At the r2SCAN level, Sc6AlB10S2 [P-6m2] shows a formation energy from the elements of -0.95 eV per atom.
At the r2SCANh level, LiNbMoO6 [R3] shows a formation energy from the elements of -2.39 eV per atom.
At the r2SCAN+U level, FeNbO4 [C2/m] shows a formation energy from the elements of -2.47 eV per atom.
At the HSE06 level, BeSiN2 [P4_12_12] shows a formation energy from the elements of -1.28 eV per atom.
At the r2SCAN+U level, Mn15WO32 [Fmmm] shows a formation energy from the elements of -1.87 eV per atom.
At the r2SCAN level, LiCa2Mg3 [R-3m] shows a formation energy from the elements of -0.11 eV per atom.
According to r2SCAN, Li2Al2Sb2O9 [P-3c1] (treated as non-magnetic) has a formation energy from the elements of -2.30 eV per atom.
According to r2SCAN+rVV10, CuMgHg2GaTe5 [C222_1] has a formation energy from the elements of -0.38 eV per atom.
At the r2SCAN level, RbKTiMoN4 [Pca2_1] shows a formation energy from the elements of -0.92 eV per atom.
According to HSEsol, CsSr2I5 [Cmcm] has a formation energy from the elements of -1.85 eV per atom.
According to r2SCAN, TaNbO4 [Cmmm] has a formation energy from the elements of -2.78 eV per atom.
At the r2SCAN level, CuPd2Ir3O6 [P-3m1] shows a formation energy from the elements of -0.52 eV per atom.